Computed values

| Compound | Space group | Method | Remark | Result |
|---|---|---|---|---|
| La5IrGa2 | Pbam | HSE12s | - | N(E) within ~0.4 eV of E_F 0.842 states/eV per atom |
| trigonal Sr2MgNiIn6 | P-3m1 | SevenNet-0 (machine-learned potential) | without LO-TO splitting | highest Γ-point phonon frequency 196 cm^-1 |